First-principles data

Task: estimate the PET-MAD-S 1.6 (machine-learned potential) result for a lithium-on-copper substitution (LiCu) in Ir₇Cu in Fm3̄m (site fraction 1/4).
Answer: energy of substitution -1.12 eV

Q: What does PBEsol give for an indium-on-calcium substitution (InCa) (site 3 of 3) in CaSiO₃-walstromite (site fraction 1/6)?
A: The energy of substitution is 5.26 eV.

Q: What does r2SCAN+SOC give for a tungsten-on-titanium substitution (WTi) (site 1 of 2) in Ti₂NbMo₃N₆ in R3 (site fraction 1/8) (remark: doubtful)?
A: The energy of substitution is 2.89 eV.

Task: estimate the r2SCAN+rVV10 result for an aluminum-on-magnesium substitution (Al_{Mg}) (4-fold site) in MgV₂O₄ in R3m (site fraction 1/4).
Answer: energy of substitution -0.54 eV

Q: What does r2SCAN+SOC give for a lithium-on-magnesium substitution (LiMg) in Mg₂Pt₉Ag in P4/mmm (site fraction 1/4)?
A: The energy of substitution is 0.80 eV.

Task: estimate the r2SCAN+D3(BJ) result for a lead-on-tin substitution (PbSn) in Hf₃Sn₂S₂Se₈ in P3̄m1 (site fraction 1/6).
Answer: energy of substitution 1.16 eV

Q: What does PET-OMat-S (machine-learned potential) give for a nickel-on-iridium substitution (NiIr) in Mg₃TaIr₄ in P4/mmm (site fraction 1/16)?
A: The energy of substitution is 0.67 eV.

Q: What does MACE-MPA-0 (machine-learned potential) give for an iron-on-aluminum substitution (FeAl) (site 1 of 2) in RhNiAl₂ in P4/mmm (site fraction 1/12) (remark: doubtful: it relaxed to a cell whose proportions differ from the given one's by over 8%)?
A: The energy of substitution is 1.55 eV.

Task: estimate the PET-MAD-S 1.6 (machine-learned potential) result for Se substituting for Sn in Cu2ZnSnS4 in I-42m (1 in 4).
Answer: energy of substitution 2.74 eV

Task: estimate the vdW-DF-cx result for an indium-on-gallium substitution (InGa) (site 1 of 4) in ordered Ga₀.₈Al₀.₂P₀.₆As₀.₄ in R3m (site fraction 1/16) (remark: doubtful: it includes the strain energy of another functional's geometry).
Answer: energy of substitution 0.60 eV

Q: What does r2SCAN give for an indium-on-zinc substitution (InZn) in LaZnNiGe₂ in I4̄m2 (site fraction 1/5)?
A: The energy of substitution is 0.81 eV.

Task: estimate the r2SCAN+D3(BJ) result for an indium-on-germanium substitution (InGe) in KGeCl₃ in P2₁/m (site fraction 1/6) (remark: doubtful: it includes the strain energy of another functional's geometry).
Answer: energy of substitution -0.04 eV